First-principles data

Rh4O3 (space group P321, no. 150) by r2SCAN -> net magnetic moment μ 0.0 μ_B/atom
AuFeZnSe3 (space group P21, no. 4) by r2SCAN+rVV10 -> net magnetic moment μ 0.0 μ_B/atom
ScCu2NaF8 (space group I422, no. 97) by r2SCAN+U -> net magnetic moment μ 0.0 μ_B/atom
MgCdO2 (space group I41/amd) by r2SCAN -> net magnetic moment μ 0.0 μ_B/atom
VRu2O6 (space group P42/mnm, no. 136) by r2SCAN+U (remark: the magnetic order is undecided) -> net magnetic moment μ 0.1 μ_B/atom
FeIn2Se4 (space group I-42m) by r2SCAN+rVV10 -> net magnetic moment μ 0.0 μ_B/atom
Cr4Sb2P3 (space group C2/m, no. 12) by r2SCAN+rVV10 -> net magnetic moment μ 0.0 μ_B/atom
Sr2GeS4 (space group Fd-3m) by r2SCAN -> net magnetic moment μ 0.0 μ_B/atom
TaZnN2 (space group R3m, no. 160) by r2SCAN -> net magnetic moment μ 0.0 μ_B/atom
Ba2NiAs2 (space group Cmcm) by r2SCAN -> net magnetic moment μ 0.0 μ_B/atom
Mn2Co12P7 (space group P-6) by r2SCAN -> net magnetic moment μ 0.6 μ_B/atom
Au2SbO3 (space group P21/c, no. 14) by r2SCAN+rVV10 -> net magnetic moment μ 0.0 μ_B/atom
Mn2Ba3As2Te2 (space group R-3m, no. 166) by HSE06 -> net magnetic moment μ 0.0 μ_B/atom
Cu2O3 (space group R-3c, no. 167) by r2SCAN+U+rVV10 -> net magnetic moment μ 0.0 μ_B/atom
ZnScO2 (space group Pc) by r2SCAN -> net magnetic moment μ 0.0 μ_B/atom
MgBe2O3 (space group P61) by r2SCAN -> net magnetic moment μ 0.0 μ_B/atom
Ni2TeO6 (space group P312) by r2SCAN -> net magnetic moment μ 0.0 μ_B/atom
CoY4Si2 (space group C2, no. 5) by r2SCAN -> net magnetic moment μ 0.0 μ_B/atom
Pt3Fe5 (space group Cmmm, no. 65) by PBEsol -> net magnetic moment μ 1.8 μ_B/atom
In2AuZr2 (space group P4/m, no. 83) by r2SCAN -> net magnetic moment μ 0.0 μ_B/atom
Au2Ni2Se5 (space group Pm, no. 6) by r2SCAN+rVV10 -> net magnetic moment μ 0.0 μ_B/atom
MoAl3O6 (space group Pna21, no. 33) by r2SCAN+U -> net magnetic moment μ 0.0 μ_B/atom
Ir3BSb (space group P21/m) by r2SCAN+rVV10 -> net magnetic moment μ 0.0 μ_B/atom
Mo2YN3 (space group P-62m, no. 189) by r2SCAN -> net magnetic moment μ 0.0 μ_B/atom